Calculated properties

thermal ALD of ScSi on Sc/Si-terminated ScSi(010) (axes c < a < b) from Sc(MeCp)3, then SiCl4, then H2, doses: 10 Pa for 2 s then 100 Pa for 10 s then 100 Pa for 10 s, with 5 s purges by a mean-field microkinetic model on rev-vdW-DF2 (worse than guessing on published processes) (remark: this model missed its lab check; the model has no silicide that is richer in Si; growth from the precursor alone may be false; the precursor already loosens a ligand as it lands; the model has no sink for the precursor's carbon, so any that stays limits growth; some by-products' volatility is assumed; saturation is unsure, as dense layers rebuild the surface; no growth of ScSi, with solid C favoured; that may be false, as this functional puts deposition too far uphill) -> net growth per cycle of scandium at a deposition temperature of 200 °C 0.00 atoms/nm²
C (space group #227), C_i-Ge_C pair, charge -1, spin 1/2, about Cs symmetry, nucleus: C with 3 C at 1.40 to 1.44 Å and 1 Ge at 1.81 Å, 1.4 Å from the atom with the most spin by HSE06 -> smallest-magnitude principal value of the ¹³C hyperfine tensor -26.4 MHz, ¹³C hyperfine tensor eigenvalue with the second-largest absolute value -26.6 MHz, principal ¹³C hyperfine coupling constant of largest magnitude -30.7 MHz, core-polarization contribution to the ¹³C isotropic hyperfine coupling constant 3.39 MHz
sapphire (Al2O3), Mg_Al-Cl_O pair, charge +1, spin 1/2, about C1 symmetry, nucleus: O with 4 Al at 1.89 to 2.08 Å, 2.37 Å from the atom with the most spin by HSE06 (remark: this charge is never the stable one) -> Np↑ − Np↓ in the atom's PAW sphere 0.217 electrons
elementary step SiI2* → SiI* + I* at the Co/Si-terminated (110) surface of CoSi2 by rev-vdW-DF2 (remark: this method missed its lab check) -> transition-state energy relative to the gas-phase reactant -2.40 eV
rutile SnO2 (space group #136), Pt_Sn, charge +1, spin 1/2, about D2h symmetry, nucleus: Sn with 6 O at 2.06 to 2.11 Å, 3.73 Å from the atom with the most spin, mean of 4 alike by r2SCAN on HSE06 geometries (remark: the isotropic part lacks core polarization) -> isotropic component of the tin-119 hyperfine tensor 13.4 MHz, anisotropic ¹¹⁹Sn hyperfine coupling constant b (A∥ = a + 2b) -0.23 MHz
3C-SiC (space group #216), Mn_Si, 3C structure, spin-2 center with net charge -1 and roughly Cs symmetry by PBEsol on HSE06 geometries -> combined contribution of all carbon atoms to the net spin magnetisation 0.28 electrons, combined contribution of all manganese atoms to the net spin magnetisation 3.04 electrons, combined contribution of all silicon atoms to the net spin magnetisation 0.68 electrons
hexagonal La2O3, H_i-Hf_La pair, charge -1, spin 1/2, about Cs symmetry, nucleus: La with 7 O at 2.34 to 2.76 Å, 3.75 Å from the atom with the most spin by r2SCAN on HSE06 geometries (remark: a lower, rearranged state exists; the cell is far too small for this state) -> atomic spin population (Voronoi partitioning) 0.084 electrons
pristine Ru(0001) slab, band of the rock of CH3 bonded to three Ru (2 modes per cell) at the reacting site before the step Me* → CH2* + H* (earlier: Me is adsorbed alone), 1.0 nm² per periodic cell by r2SCAN+rVV10 (remark: such values missed their lab check in r2SCAN+rVV10) -> harmonic vibrational frequency (intensity-weighted average) 455 1/cm, harmonic frequency of the deuterated isotopologue (D replacing H) 341 1/cm